DFT results

crystal, space group, functional, remark, formation energy from the elements [eV/atom]
Cd2 Cu1 O4 Sn1, #44, r2SCAN+rVV10, -, -0.97
Ag3 Ba2 In4 Li1, #115, MS-PBEl, -, -0.34
Al4 N2 P1 Sb1, #8, PET-OMat-S (machine-learned potential), doubtful: it includes the strain energy of another functional's geometry, -0.11
Ag3 Ni6 Ru1, #156, GGA-PBEsol, -, 0.21
Ag2 Cl4 Zn1, #39, vdW-DF2, doubtful: it includes the strain energy of another functional's geometry, -0.95
Hg1 In2 Te2, #11, r²SCAN, doubtful: this method may have relaxed the cell to another structure than the given one, -0.27
BeZnGe2N4, Ama2, PET-OMAD-S (machine-learned potential), -, -0.47
Hf3 Ni1 Rh4, #123, MS1, doubtful: it includes the strain energy of another functional's geometry, -0.75